Computed values

compound	symmetry	system	functional	remark	result
Al7BN8	Cm, monoclinic	substitutional Mn impurity at the B site, an ordered alloy, with the pure elements as reservoirs	r²SCAN with HSE06 band edges	not checked against measurements	E_form (EF at midgap) -0.13 eV; most stable charge state with the Fermi level at midgap -1 e
ordered Mg0.25Zn0.75Se	P-43m, cubic	substitutional Pd impurity at the Zn site, an ordered alloy, with the pure elements as reservoirs	r²SCAN with HSE06 band edges	not checked against measurements	E_form (EF at midgap) 2.56 eV; most stable charge state with the Fermi level at midgap 0.00 e
ordered Ga0.875Al0.125As	F-43m, cubic	substitutional I impurity at the As site, an ordered alloy, on the 16e site with 1 Al + 3 Ga neighbours at a mean 2.45 Å, with the pure elements as reservoirs	hybrid DFT (HSE06)	not checked against measurements	E_form (EF at midgap) 1.77 eV; most stable charge state with the Fermi level at midgap 2 e; formation energy at the VBM for charge state +2 0.29 eV; formation energy at the VBM for charge state 0 3.13 eV
ZnTe	F-43m	interstitial As, with the pure elements as reservoirs	r²SCAN+rVV10 with HSE06 band edges + a polaron self-interaction correction	a lower state may be missing; not checked against measurements	E_form (EF at midgap) 3.06 eV; most stable charge state with the Fermi level at midgap 0.00 e
ordered inverse spinel zinc orthostannate	P4122, tetragonal	substitutional W impurity at the Zn site, on the 4a site with 6 O neighbours at a mean 2.13 Å, with the pure elements as reservoirs	r²SCAN with HSE06 band edges	a lower state may be missing; an unsure finite-size correction; not checked against measurements	E_form (EF at midgap) -1.52 eV; most stable charge state with the Fermi level at midgap 3 e
ordered ZnSe0.25S0.75	P-43m, cubic	substitutional I impurity at the Se site, an ordered alloy, with the pure elements as reservoirs	rev-vdW-DF2 with HSE06 band edges	not checked against measurements	E_form (EF at midgap) 1.03 eV; most stable charge state with the Fermi level at midgap 1 e
cubic aluminum antimonide	-	substitutional Ca impurity at the Al site, with the pure elements as reservoirs	hybrid DFT (HSE06)	not checked against measurements	E_form (EF at midgap) 0.15 eV; most stable charge state with the Fermi level at midgap -1 e; formation energy at the VBM for charge state 0 0.90 eV; formation energy at the VBM for charge state -1 1.03 eV
ferroelectric lithium niobate	-	substitutional B impurity at the Li site, with the pure elements as reservoirs	hybrid DFT (HSE06)	not checked against measurements	E_form (EF at midgap) -0.49 eV
zinc-blende CdTe	F-43m	Mg on Cd's site, with the pure elements as reservoirs	r²SCAN+rVV10 with HSE06 band edges	not checked against measurements	E_form (EF at midgap) -1.00 eV; most stable charge state with the Fermi level at midgap 0.00 e
LiNbO3-type lithium tantalate	-	substitutional Au impurity at the Li site, with the pure elements as reservoirs	rev-vdW-DF2 with HSE06 band edges	not checked against measurements	E_form (EF at midgap) 5.85 eV; most stable charge state with the Fermi level at midgap 0.00 e
ordered In0.25Al0.75P	P-43m, cubic	substitutional Ge impurity at the In site, an ordered alloy, with the pure elements as reservoirs	rev-vdW-DF2 with HSE06 band edges	not checked against measurements	E_form (EF at midgap) 0.38 eV; most stable charge state with the Fermi level at midgap 1 e
WO3	P21/c	Er on W's site, with the pure elements as reservoirs	r²SCAN with HSE06 band edges	the guest's 4f shell is frozen; not checked against measurements	E_form (EF at midgap) 2.26 eV; most stable charge state with the Fermi level at midgap -3 e